a 6-layer stack of MoS2 in AbA CaC AbA BcB AbA BcB stacking, sites lettered from the bottom, anions in capitals
functional: optB86b-vdW
remark: not checked against measurements
mean electrostatic potential at layer 2's atoms minus layer 1's (from the bottom): 65.4 mV
mean electrostatic potential at layer 3's atoms minus layer 2's (from the bottom): -58.2 mV
mean electrostatic potential at layer 4's atoms minus layer 3's (from the bottom): -57.9 mV
mean electrostatic potential at layer 5's atoms minus layer 4's (from the bottom): 56.5 mV
mean electrostatic potential at layer 6's atoms minus layer 5's (from the bottom): -65.3 mV

6-layer stack of BN in Ab Bc Ab Bc Ca Bc stacking, sites lettered from the bottom, anions in capitals
functional: r2SCAN+rVV10
remark: not checked against measurements
mean electrostatic potential at layer 2's atoms minus layer 1's (from the bottom): 139.2 mV
electron transfer upward from layer 1 to layer 2: -3.30 ×10¹² cm⁻²
mean electrostatic potential at layer 3's atoms minus layer 2's (from the bottom): -114.5 mV
electron transfer upward from layer 2 to layer 3: 3.27 ×10¹² cm⁻²
mean electrostatic potential at layer 4's atoms minus layer 3's (from the bottom): 121.5 mV
electron transfer upward from layer 3 to layer 4: -3.28 ×10¹² cm⁻²

a 4-layer stack of GaS in AbbA CaaC BccB CbbC stacking, sites lettered from the bottom, anions in capitals
functional: HSE06 on r2SCAN+rVV10 geometries
remark: not checked against measurements
mean electrostatic potential at layer 2's atoms minus layer 1's (from the bottom): 14.0 mV
mean electrostatic potential at layer 3's atoms minus layer 2's (from the bottom): 7.3 mV
mean electrostatic potential at layer 4's atoms minus layer 3's (from the bottom): -7.0 mV

a 5-layer stack of InSe in AbbA BccB CaaC BccB CaaC stacking, sites lettered from the bottom, anions in capitals
functional: HSE06 on r2SCAN+rVV10 geometries
remark: not checked against measurements
mean electrostatic potential at layer 2's atoms minus layer 1's (from the bottom): 14.0 mV
mean electrostatic potential at layer 3's atoms minus layer 2's (from the bottom): 1.1 mV
mean electrostatic potential at layer 4's atoms minus layer 3's (from the bottom): -0.1 mV
mean electrostatic potential at layer 5's atoms minus layer 4's (from the bottom): -13.7 mV